Calculations on interstitial F at the coincidence interface of Si-terminated CoSi2(111) with N-terminated wurtzite AlN(000-1) (area per solute 1.10 nm², supercell with 9:13 surface cells, rotation angle 13.9°, in-plane strains in AlN of 0.7% and 0.7%) with DFT (r2SCAN) (remark: not checked against measurements; an idealized interface, with no sites tried inside the AlN; a lower, rearranged form isn't counted; a lower, rearranged form on a fracture surface isn't counted; the conductor would break within itself first; includes a transfer of charge that parted faces wouldn't have) yield a free-surface segregation energy from its most stable form, which pushes one Co off its site into an interstice, in bulk CoSi2 (negative if bound) (solute on the AlN fracture surface) of -1.83 eV.